Simulation summary

When OS₃Zn₄ (space group P6₃mc, no. 186) is calculated with LDA (remark: doubtful: it includes the strain energy of another functional's geometry), the ZnO–ZnS mixing energy (P63mc endmembers as reference) is 46.62 meV atom⁻¹.